{"compound": "SrAu2Ga2Sn intermetallic", "space_group": "P-3m1, #164", "method": "DFT (r2SCAN)", "a [angstrom]": 4.494, "cell length c [angstrom]": 7.767, "density [g/cm^3]": 9.043, "average distance from each atom to its closest neighbor [angstrom]": 2.796, "shortest interatomic contact [angstrom]": 2.604}